r2SCAN gives a neutral Pd-on-Fe antisite defect (PdFe) (site 1 of 3) in Fe3Ni4Pd [Pmma, no. 51] (32-site supercell) a DOS within ~0.4 eV of EF of 0.664 states/eV per atom, an electron spin polarization in an energy window around EF of -58.45 %, a total spin magnetic moment of the cell of 45.65 μB and a largest single-site spin moment (m_max) of 3.155 μB.
r2SCAN gives Mo substituting for Zr (site 3 of 7) in Zr7TaC4N4 [Pm] (1 in 21) a DOS within ~0.4 eV of EF of 0.293 states/eV per atom.
r2SCAN predicts that HfNb2CN2 [I4mm] has a DOS within ~0.4 eV of EF of 0.277 states/eV per atom.
PBEsol predicts that a neutral Ir-on-Co antisite defect (IrCo) (site 2 of 2) in Co6IrNi [P-6m2, no. 187] (24-site supercell) has a DOS within ~0.4 eV of EF of 1.100 states/eV per atom, an electron spin polarization in an energy window around EF of -20.24 %, a total spin magnetic moment of the cell of 29.49 μB and a largest single-site spin moment (m_max) of 1.681 μB.
HSE12s predicts that W substituting for Nb (site 1 of 2) in Nb4ZnAlC2 [P-6m2] (1 in 16) has a DOS within ~0.4 eV of EF of 0.370 states/eV per atom.
r2SCAN+rVV10+SOC gives a neutral C vacancy (VC) in CGe5Si2 [Pm, no. 6] (32-site supercell) a DOS within ~0.4 eV of EF of 0.174 states/eV per atom.
LDA predicts that InS6Ti3 [R-3, no. 148] has a DOS within ~0.4 eV of EF of 0.412 states/eV per atom.
PBEsol predicts that Bi substituting for Sb in La4SbSe3 [I4/mmm] (1 in 5) has a DOS within ~0.4 eV of EF of 0.566 states/eV per atom.